CTe2 (space group Cmce, #64), under 1.5 GPa pressure by rVV10 → electronic density of states near the Fermi level (within about 0.2 eV) 0.071 states/eV per atom